DFT results

Calculations on tetragonal Pd5Cu4 in I4/mmm with PBEsol yield a second-order elastic constant C33 of 214.7 GPa, a second-order elastic constant C44 of 93.78 GPa, a Poisson's ratio νH in the Hill approximation of 0.364, a longitudinal sound velocity vl (polycrystalline) of 4.888 km/s, a polycrystalline transverse sound velocity of 2.257 km/s and a Debye temperature ΘD from the average sound velocity of 319.9 K. With r2SCAN, we obtain for the (110) surface of MgAu2Bi in P4/mmm (12.1 Å film) a vacuum work function of 4.2 eV. With r2SCAN, we obtain for monoclinic Pb3CdSnTe5(010) surface in Cm (6.7 Å slab) an ionization potential (IP) of 4.7 eV. Calculations on the (100) surface of ZrPt2Si2 in P4/nmm (3.9 Å film) with r2SCAN yield a specific surface energy of 1.6 J m-2.